Simulation summary

Compound	Space group	System	Theory	Result
Mn2BaP2O	No. 123	-	PBEsol	volume per atom 16.0 Å³ per atom
Sr3SiO5	No. 215	cell parameters taken from Ba3SiO5	GW (G0W0 from HSE06)	calculated electronic band gap 4.93 eV
ICl3	No. 2	under 4 GPa	HSE06+D3	calculated electronic band gap 2.58 eV
Ga2Ag2LaSr	No. 164	-	PET-OMAD-S (machine-learned potential)	min. optical phonon freq. at Γ (imag. as negative) 72.25 1/cm